Computed values

compound & space group & system & theory & remark & result \\
\hline
YAl3N4 & #8 & substitutional Pt on the Al site, chemically ordered alloy, 2a site, 4 N neighbors, mean bond length 1.95 Å & HSE06 & - & r_min(Pt–N), charge state q = -3 2.07 Å; displacement of Pt from the lattice site in charge state -3 0.85 Å \\
a bilayer of GaSe-type GaInS2 (S-In-Ga-S from the bottom) on SnS2 with its upper layer shifted 5/6 of the cell's long diagonal from AbC CaaC stacking & - & sites lettered from the bottom, anions in capitals, strained to a common lattice, AbC AbbA is at 1/3 & r2SCAN+rVV10 & not checked against measurements & energy relative to AbC AbbA stacking 42.27 meV per unit cell; vdW gap d_vdW (atomic plane to atomic plane) 3.461 Å; electrostatic potential of the top vacuum region relative to the bottom one 419.4 mV \\